Formula	Symmetry	System	Functional	Remark	Result
orthorhombic Bi2ZrO5	#62	-	r²SCAN	-	enthalpy of formation -2.15 eV per atom
hexagonal Sc2MnNi3	#194	(20-23) surface	r²SCAN	-	surface energy per unit area 1.91 J/m2
tetragonal Mn7InN2	#123	(001) surface	r²SCAN	on the Mn2N side of (001), next to Mn	DFT-r2SCAN reaction barrier for H2 dissociation starting from the free molecule and clean surface 0.61 eV; r2SCAN energy of H2 fragments coadsorbed on neighboring sites 0.13 eV; E_TS(H2 dissociation, r²SCAN) 0.61 eV
orthorhombic PbGeS2	#26	-	optB86b-vdW	-	cell volume per atom 23.2 Å³/atom